DFT results

formula, symmetry, theory, result
In, I4/mmm, LDA, density of states within about 0.4 eV of the Fermi energy 0.409 states/eV per atom
CdHgSSe, R3m, PET-OMat-S+D3(BJ) (machine-learned potential), heat of formation -0.38 eV atom⁻¹